Q: What does HSE06 give for MgTiIrGa in F-43m (on the lattice of MgTiIrAl)?
A: The calculated minimum direct band gap is 1.730 eV.

Task: estimate the SevenNet-0 (machine-learned potential) result for tetragonal SnHgNa2Se4 in #82.
Answer: Voigt–Reuss–Hill shear modulus 6.33 GPa, VRH Young's modulus 17.50 GPa, elastic tensor component C11 36.96 GPa, elastic tensor component C12 21.96 GPa, elastic tensor component C13 22.07 GPa and elastic tensor component C33 24.20 GPa